Computed values

## gaseous InH(OMe), name: hydrido(methoxo)indium
binary-encounter-Bethe (BEB) theory on Hartree-Fock orbitals with an ωB97M-V threshold results
remark: not checked against measurements
rate coefficient for ionization by electron impact (Maxwell–Boltzmann distribution, k_BT_e = 2 eV): 3.9e-16 m³/s
rate coefficient for ionization by electron impact (Maxwell–Boltzmann distribution, k_BT_e = 3 eV): 2.5e-15 m³/s
rate coefficient for ionization by electron impact (Maxwell–Boltzmann distribution, k_BT_e = 5 eV): 1.3e-14 m³/s
rate coefficient for ionization by electron impact (Maxwell–Boltzmann distribution, k_BT_e = 10 eV): 6.3e-14 m³/s